Ca2AgN (Cmcm) was studied in optB88-vdW (remark: doubtful: it includes the strain energy of another functional's geometry), where its formation enthalpy equals -0.82 eV/atom.

Ti2Al3Pt3 (Pmmn) was studied in BEEF-vdW, where its formation enthalpy equals -0.71 eV/atom.

The (010) surface of Zr2Mo3Si4 (P21/c) (10.1 Å film) was studied in AM05, where its density of states within about 0.2 eV of the Fermi energy equals 0.598 states/eV per atom.

Within DFT-r2SCAN, neutral silver on the indium site (Ag_In) in Ag9In2Ga (P4/mmm) (24-atom cell, chemical potentials of the pure elements) is found to have an E_f of 0.05 eV.

Within HSE03, the (110) surface of SrLa2Ag (P4mm) (5.3 Å film) is found to have a calculated electronic band gap of 0.00 eV.

Within DFT-r2SCAN, a cobalt-on-copper substitution (Co_Cu) (site 1 of 2) in enargite-type Cu3SbS4 (1 of 12 replaced) is found to have a length of lattice vector a of 7.528 Å, a lattice constant b of 6.514 Å, a c of 6.304 Å, a mean distance between the dopant and its 4 nearest neighbours of 2.126 Å and a relative variation of the volume per atom of -0.165 %.

Within DFT-PBEsol, HfPtZn (P-62m) is found to have a formation enthalpy of -0.80 eV/atom.

Ba3LaSn2O9 (P-3m1) was studied in DFT (LDA), where its density of states within about 0.4 eV of the Fermi energy equals 0.668 states/eV per atom.